RbKAuP [Amm2, #38], Si incorporated on the P sublattice (Si_P) (4-fold site), 1-in-8 replacement by DFT-r2SCAN (remark: doubtful) => calculated widest DOS gap near the Fermi level E_F 0.540 eV
Ge2BiSb3Te8 [Pm, #6], two-dimensional crystal, 1-layer slab by rev-vdW-DF2 => m_h* (harmonic average over directions) 0.422 m_e
chalcopyrite CdSnAs2, Bi incorporated on the As sublattice (Bi_As), 1-in-16 replacement by DFT-r2SCAN => calculated highest occupied to lowest unoccupied eigenvalue gap 0.000 eV
La4InGa2 [R-3m], Si substituting for In, 1 in 4 by DFT-HSE06 => substitution energy -0.18 eV
CoNi4Cu5 [C2/m, #12] by PBEsol+DMFT => maximum long-time d-shell magnetic moment in the paramagnetic phase 1.282 μ_B, max. d-shell μ_inst 1.709 μ_B, quasiparticle mass enhancement factor m*/m_b 2.994
TiMo2SiC4 [P3m1, #156], neutral Ti-site vacancy (V_Ti), 32-atom host supercell, chemical potentials taken from the elemental phases by DFT-HSE06 (remark: doubtful: it includes the strain energy of another functional's geometry) => E_f 6.33 eV
PdNiCu4, (110) film, about 9 Å thick by HLE17 => workfunction 5.08 eV
Ca2Au2Al [C2/c] by DFT-HSE06 => N(E) within ~0.2 eV of E_F 0.448 states/eV per atom